Computed values

An F atom (in F3Si; bonded to Si; one of 2 alike) of reacted SiF4 (split into F3Si (on Hf and O) and F (on Hf)) on HfO2(001) (monoclinic, fluorinated, bridging F: 7.6 nm⁻²) (coverage 0.95 × 10¹⁴ cm⁻²) was studied in PBEsol ΔSCF on r2SCAN+rVV10 geometries (remark: not checked against measurements; one of several forms of this termination; the surface is metastable, as it has a lower form; other products may be lower), where its F 1s binding energy shift relative to F bonded to Si in gas-phase SiF4 equals -1.35 eV.